crystal; space group; method; remark; result
Al2MgSe4; P-42m; DFT (PBEsol); -; mean atomic volume 25 A^3/atom
NiZr2La; P4/mmm; BEEF-vdW; -; computed VBM–CBM gap 0.0 eV
InAu2PdSb2; P-4m2; PET-OMat-S (machine-learned potential); without LO-TO splitting; highest Γ-point phonon frequency 151 cm^-1
HfAu2Cl2Br4; C2/m; DD-r2SCANH; -; computed VBM–CBM gap 3.6 eV
Pb3S2Cl2; C2/m; DFT-LDA; -; "orientationally averaged effective hole mass (harmonic average) 0.297 m_e; highest Γ-point phonon frequency of the simulation cell 246.2 cm^-1"
CuPt; Cmcm; DFT-LDA; -; "DOS near E_F (about ±0.2 eV) 0.846 states/eV per atom; average electron speed at the Fermi level 3.346 10⁵ m/s"
MoZr2Ta2P5; P-6m2; AM05; -; mean atomic volume 16 A^3/atom
ZnMg3Se4; R-3m; DFT-LDA; -; orientationally averaged effective hole mass (harmonic average) 0.540 m_e